HSE06 run on model 2 of the amorphous SiO2/amorphous InGaZnO4 heterostructure, O atom (bonded to 1 Si at 1.67 Å, 1 Zn at 1.89 Å and 1 In at 2.08 Å; 2.6 Å from the defect's centre; 0.5 Å into the amorphous SiO2 from the interface) at an O vacancy with added 2 F (charge 0; 1.8 Å into the amorphous SiO2 from the interface) in a stack (remark: one small model of the interface) finished: q_IAO(O) in the ground state = -1.00 e
G0W0@ωB97X-D3(BJ)//ωB97X-D3(BJ) run on gaseous CClI, name: chloroiodomethylene finished: E_B of occupied level 7 (numbered from the HOMO, degenerate levels grouped) = 18.9 eV
HSE06 on r2SCAN geometries run on In-Ga-O in the amorphous phase (In:Ga at. ratio 3:1), O atom (of a hydroxyl; neighbours Ga at 1.95 Å (which has 3 O), In at 2.16 Å (5 O); H at 1.015 Å; 1.02 Å from the defect) at interstitial H (charge -1; as a hydroxyl; nearest metals Ga at 2.3 Å, In at 2.4 Å, Ga at 2.6 Å, In at 2.6 Å and In at 3.4 Å) (remark: such values missed their lab check; a learned potential made the glass; it may ionize in a larger cell; metals trap two of the electrons, and in HSE06 such forms are almost never as stable as charge +1) finished: ¹⁷O NMR quadrupolar coupling parameter C_Q = 5.02 MHz, EFG asymmetry parameter η = 0.38
transition-state theory on PBEsol with r2SCAN+rVV10's prefactor run on a single Au adatom on monolayer MoTe2 (remark: the same calculation in r2SCAN+rVV10 missed its lab check on barriers) finished: k_hop per path along the easiest direction (T = 25 °C) = 4.1e+09 s⁻¹, k_hop per path along the easiest direction (T = 100 °C) = 1.3e+10 s⁻¹, k_hop per path along the easiest direction (T = 250 °C) = 5.3e+10 s⁻¹
ωB97M-V//ωB97X-D3(BJ) run on gas-phase dissociative electron attachment e⁻ + TePhCl → TeCl⁻ + Ph (remark: not checked against measurements) finished: E_th (thermochemical, 0 K) = 0.38 eV
PBE0-D3(BJ)/SMD//B3LYP-D4 run on aqueous cleavage of the Si-Si bond of SiH(OH)-Si on an edge of a ten-atom silicon cage capped with H, as on a (100) face (a cluster model of silicon), by water (helped by NH3), with 3 extra water molecules treated explicitly, 1 mol L⁻¹ etchant, direct pathway involving no adduct (remark: this method missed its lab check) finished: effective activation Gibbs energy at 25 °C (maximum rise above the lowest preceding minimum, reactants included) = 41.3 kJ/mol, log10 of the reaction rate per bond in 1/s from the Eyring equation at 25 °C with 1 M etchant = 5.6
TASK on r2SCAN geometries run on InAlP2 (P-4m2) with Si on 12.5% of the Al sites (1.4×10²¹ cm⁻³), ordered alloy, periodic array of neutral dopants, at the undoped r2SCAN lattice, no spin-orbit coupling (remark: not checked against measurements; the sampled k-points may miss some valleys) finished: Fermi energy measured from the bottom of the conduction band in the dopant-free host with as many added electrons and a uniform neutralizing background = 0.306 eV
r2SCAN+rVV10 run on adsorbate-free (111) surface of CoSi2 with Si/Co/Si as its top three atomic layers, Br atom (bonded to Ti, and to Si and Co of the surface; one of 2 alike) of intact adsorbed TiBr4, adsorption density 0.91 nm⁻² (remark: partly dissociated, with a bond stretched by over 18%; at best metastable, as a reacted form is lower) finished: internuclear distance of the bromine-titanium bond = 2.89 angstrom, interatomic distance of the Br-Si bond (adsorbate to substrate) = 2.45 angstrom, interatomic distance of the Br-Co bond (adsorbate to substrate) = 2.61 angstrom, height along the surface normal, measured from the adsorbate-free slab's topmost heavy atom = 2.0 angstrom
rev-vdW-DF2//r2SCAN+rVV10 run on low-cristobalite SiO2(101) carrying 4.9 single silanol (≡Si–OH) sites per nm², etch step (*O)3SiF + HF(g) + H2O(g) → (*O)2SiF2 + *OH + H2O(g) (HF breaking the Si-O back bond, with H2O as the proton's relay; biaxially strained by +2%), periodic slab with a lateral area of 1.70 nm² (remark: r2SCAN+rVV10 missed its lab check on barriers; a higher saddle may lie on the way; a lower path may exist) finished: activation energy from the adsorbed state = 1.16 eV, TS energy relative to isolated reactants = -0.09 eV, reverse barrier from the adsorbed products = 0.45 eV
PBEsol on HSE06 geometries run on zinc-blende Si0.5Ge0.5 in F-43m, substitutional Fe on the Si site, an ordered alloy, charge 0, spin 2, about C3v symmetry, nucleus: Fe with 4 Ge at 2.42 to 2.47 Å, part of the defect and with the most spin (remark: not a gapped ground state in this method) finished: spin-up minus spin-down electron count in the atom's Voronoi cell = 3.257 electrons
HSE06 (partly with r2SCAN force constants) + T-matrix and Boltzmann transport run on α-Al2O3 in R-3c, substitutional Bi on the Al site, direction-averaged, q = +2, n_def = 1e20 cm⁻³, carrier-phonon scattering not included (remark: the same calculation in r2SCAN missed its lab check on dopants that give free carriers; the defect's scattering is probably a little low; may not be converged in the phonon mesh) finished: lattice thermal conductivity suppression (1 − κ_L/κ_L,0) at 300 K = 36 %, thermal resistivity increment ΔW (300 K) = 15 m K/kW
LAK on r2SCAN geometries run on amorphous phase of In-Ga-Zn-O with 2:3:1 cation stoichiometry, O atom (bonded to 1 In and 2 Ga; 3.62 Å from the defect) at an O vacancy (charge 0; the missing O was bonded to 1 In and 2 Ga; nearest metals Ga at 1.6 Å, Ga at 1.6 Å, In at 2.3 Å, Ga at 3.5 Å and Ga at 3.8 Å) (remark: such values missed their lab check; a learned potential made the glass) finished: ¹⁷O NMR quadrupolar coupling parameter C_Q = 4.58 MHz
harmonic transition-state theory on rev-vdW-DF2 run on reaction MoH2Cp2* → MoH2(Cp)* + (Cp)* on Mo(321) precovered with 1.8 (Cp) per nm², simulation cell of 1.67 nm² in the surface plane (remark: this method missed its lab check on clean surfaces' barriers; the barrier may be far too high, as the path may not begin at the reactant's lowest pose; any barrier to entering the layer is left out; may be too fast, as any rise to the separated fragments isn't counted) finished: common logarithm of the reaction probability per surface collision from the gas phase at 300 °C, layer blocking not included = 0.0
r2SCAN + T-matrix and Boltzmann transport run on cubic AlSb, substitutional Na on the Al site, q = -2, without phonon-carrier scattering (remark: this method missed its lab check on dopants that give free carriers; the defect's scattering is probably a little low) finished: κ_ph (T = 300 K, n_def = 1 × 10¹⁷ cm⁻³) = 62.3 W/mK, phononic thermal conductivity at 300 K with 1 × 10¹⁸ defects per cubic centimeter = 58.7 W/mK, phonon thermal conductivity at 300 K and a defect density of 1 × 10¹⁹ cm⁻³ = 42.6 W/mK, lattice heat conductivity for 1 × 10²⁰ defects per cubic centimetre at 300 K = 17.0 W/mK, k_L (300 K, defect conc. 1e21 cm⁻³) = 5.51 W/mK
collision-limit rate theory on CCSD(T)//ωB97X-D3(BJ) run on gas-phase reaction of Al(CH3)2Cl with (CH3)3CNH2 to form Al((CH3)3CNH)(CH3)2 by proton transfer and HCl elimination (remark: the same calculation in ωB97M-V missed its lab check on rates; no saddle was found, and the real rate may be far lower) finished: log10 of an upper limit on the rate constant (cm³ molecule⁻¹ s⁻¹) at 100 °C in the high-pressure limit = -21.5, log10 of an upper limit on the rate constant (cm³ molecule⁻¹ s⁻¹) at 200 °C in the high-pressure limit = -19.3, log10 of an upper limit on the rate constant (cm³ molecule⁻¹ s⁻¹) at 300 °C in the high-pressure limit = -17.9, log10 of an upper limit on the rate constant (cm³ molecule⁻¹ s⁻¹) at 400 °C in the high-pressure limit = -16.8
optB86b-vdW on r2SCAN geometries run on HfN in Fm-3m, Os impurity, rich limits from the elemental reference phases or the onset of spontaneous vacancy formation, neglecting secondary compound phases (remark: the same calculation in r2SCAN missed its lab check) finished: equilibrium activation energy for diffusion by the Hf vacancy mechanism, relative to its most stable site (Hf-rich limit) = 4.67 eV, equilibrium activation energy Q for diffusion via N vacancies in the Hf-rich limit, measured from its lowest-energy site = 3.17 eV, equilibrium activation energy Q for diffusion via Hf vacancies in the N-rich limit, measured from its lowest-energy site = 2.60 eV, equilibrium activation energy for diffusion by the N vacancy mechanism, relative to its most stable site (N-rich limit) = 7.73 eV